niobium nitride, (101̄0) surface slab, about 10 Å thick, with hafnium in place of the outermost niobium by HSE06 → calculated Eg 0.00 eV